At the HSE06 level, the Asᵢ defect in ordered Hf₀.₅Zr₀.₅O₂ [Cmmm] (remark: a lower state may be missing; a charge may not be stable; the carriers may be the host's own; the host's gap may be too narrow; this method missed its lab check) shows a transition level above valence band (-4/-5) of 5.03 eV and a transition level below conduction band (-4/-5) of 0.29 eV. According to rev-vdW-DF2, the m-HfO₂(1̄11)-supported Bi_2 cluster (bare support) (lowest-energy structure found, unreacted with the surface) (remark: the same calculation in r2SCAN+rVV10 missed its lab check; a cluster changed between flat and heaped in this method) has a binding energy per atom against isolated adatoms (positive if bound) of 0.97 eV, an energy to detach one atom as an isolated adatom of 1.94 eV and a binding energy per atom against free atoms (positive if bound) of 2.04 eV. At the HSE06-D3//r²SCAN+rVV10 level, O₃ over fluorinated rutile TiO₂(110) bearing F at 5.2 nm⁻² in terminal and 5.2 nm⁻² in bridging sites (non-dissociative adsorption, θ = 0.87 nm⁻²) (remark: not checked against measurements; depends on the slab's thickness; the surface is metastable, as it has a lower form) shows an adsorption energy (negative if bound) of -0.18 eV. At the HSE06 ΔSCF on r²SCAN+rVV10 geometries level, a C atom (in C2H6Si; bonded to 3 H and Si; one of 2 alike) of the adsorbed product of the step O-H* + O-SiMe2(NMe2)* → (O)2SiMe2* + HNMe2 (earlier: SiMe2(NMe2)2 binds at O-H and loses NMe2 as HNMe2) on hydroxylated α-Al2O3(0001), with 15.3 bridging OH per nm² (coverage 0.73 per nm²) (remark: not checked against measurements; the product may have lower forms) shows a core-level C 1s binding-energy shift (relative to C bonded to 3 H and Si in gaseous SiMe2(NMe2)2) of -1.45 eV. According to PBE0-D3(BJ)//ωB97X-D3(BJ), the gas-phase dissociative electron attachment e⁻ + SiMe(CF3) → Si(CF3) + CH3⁻ (remark: not checked against measurements) has a thermochemical threshold energy at 0 K of 3.26 eV. At the r²SCAN with HSE06 band edges level, C on Al's site in ScAl7N8 [Cm] (an ordered alloy, on the 2a site with 4 N neighbours at a mean 1.91 Å) (remark: this method missed its lab check) shows a highest stable charge of 1 e. According to LAK on r²SCAN geometries, an O atom (bonded to 2 In and 2 Zn; 2.98 Å from the defect) at an O vacancy holding two H (charge 0; as two H on metals; the missing O was bonded to 2 In and 2 Zn; nearest metals In at 2.1 Å, Zn at 2.2 Å, Zn at 2.3 Å, In at 2.3 Å and Zn at 3.3 Å) in amorphous In-Zn mixed oxide with a molar In-to-Zn ratio of 2:1 (remark: such values missed their lab check; a learned potential made the glass) has a quadrupole coupling C_Q of ¹⁷O of 2.24 MHz. At the LAK on r²SCAN geometries level, a Zn atom (bonded to 4 O; 3.97 Å from the defect) at interstitial H (charge -1; as H on metal; nearest metals Ga at 1.6 Å, Zn at 2.1 Å, In at 2.7 Å, Zn at 3.2 Å and Ga at 3.3 Å) in a-InGaZnO (In:Ga:Zn = 1:3:6) (remark: such values missed their lab check; a learned potential made the glass; usually not the lowest form at this charge; includes a lasting rearrangement of the glass) shows a quadrupole coupling C_Q of ⁶⁷Zn of -15.2 MHz. According to scalar-relativistic MP2, an isolated pair of neutral Pd and Os atoms (lowest electronic state found, spin-unrestricted) (remark: unlike r2SCAN's) has a net number of unpaired spins (1.4 Å apart) of 0.00, a net number of unpaired spins (1.5 Å apart) of 0.00 and a net number of unpaired spins (1.6 Å apart) of 0.00. At the HSE06 level, substrate-free 1L h-BN with one adsorbed Al atom shows a most stable charge with Fermi level in mid gap of 0.00 e, a highest stable charge of 1 e and a lowest stable charge of -1 e. According to rev-vdW-DF2, the (100) face of molybdenum with one sulfur atom incorporated substitutionally in its first atomic layer (remark: run without spin, though it may be magnetic; metastable, as the impurity lies lower away from the site) has a height of S above the clean surface's top atoms of -0.30 Å, a displacement of S from the lattice site of 0.37 Å, a distance from S to the nearest Mo of 2.50 Å, a Bader charge of S of -0.92 e and a largest displacement of a host atom of 0.48 Å. At the r²SCAN + Boltzmann transport with a constant mean free path level, Ga4 Lu1 Ni1 [Cmcm] (relaxed using the r2SCAN functional, a the shortest axis and b the longest) (remark: this method missed its lab check; so anisotropic that a polycrystal's value can lie far from the mean) shows an apparent carrier density from the size of the mean Hall coefficient at 295 K of 2.64 ×10²² cm⁻³ and a Hall mobility at 295 K per nm of mean free path of 1.50 cm²/(V s).